DFT results

Ca2CoCuN2 (Pmmm), neutral antisite copper on the calcium sublattice, 24-atom cell; DFT-PBEsol; density of states within about 0.4 eV of the Fermi level: 0.621 states/eV per atom; net spin moment of the cell: 0.000 μB; largest spin moment on one atom: 0.892 μB
double perovskite CoMoO6Sr2 (I4/m), calcium atom occupying a strontium lattice site, 1 in 6; hybrid DFT (HSE06) (remark: not the ground state); density of states within about 0.4 eV of the Fermi level: 0.000 states/eV per atom; net spin moment of the cell: 9 μB; largest spin moment on one atom: 2.688 μB
HfNbRh6 (P-6m2), gold atom occupying a rhodium lattice site (site 2 of 2), 1 in 18; hybrid DFT (HSE06); density of states within about 0.4 eV of the Fermi level: 0.599 states/eV per atom
Bi2FeO6 (P42/mnm); hybrid DFT (HSE06); density of states within about 0.4 eV of the Fermi level: 0.148 states/eV per atom; spin polarisation near the Fermi level: -53.20 %; largest spin moment on one atom: 4.131 μB
Hf4SnSe10 (C2/m); rVV10; density of states within about 0.4 eV of the Fermi level: 0.150 states/eV per atom
Co4FeNi8 (C2/m); AM05; density of states within about 0.4 eV of the Fermi level: 1.196 states/eV per atom; spin polarisation near the Fermi level: -62.95 %; largest spin moment on one atom: 2.592 μB
Ti2MoGa2 (P4/mbm); TM; density of states within about 0.4 eV of the Fermi level: 0.690 states/eV per atom
Ni2CuZn5 (I4/mmm), Li substituting for Cu, 1 in 4; DFT-PBEsol; density of states within about 0.4 eV of the Fermi level: 0.393 states/eV per atom
CoNi3Pt4Si8 (Pm), iron atom occupying a platinum lattice site (site 1 of 4), 1 in 8; r²SCAN+rVV10; density of states within about 0.4 eV of the Fermi level: 0.256 states/eV per atom
CoIrNi2Sc4 (R-3m), titanium atom occupying a scandium lattice site (8-fold site), 1 in 16; hybrid DFT (HSE06); density of states within about 0.4 eV of the Fermi level: 0.489 states/eV per atom
C3Hf4N3Zr2 (Pmm2), neutral vacancy on the hafnium sublattice (site 3 of 4), 24-atom cell; hybrid DFT (HSE06); density of states within about 0.4 eV of the Fermi level: 0.131 states/eV per atom
Ge4SiSn (P1), neutral antisite tin on the germanium sublattice (site 3 of 8), 24-atom cell; hybrid DFT (HSE06); density of states within about 0.4 eV of the Fermi level: 0.015 states/eV per atom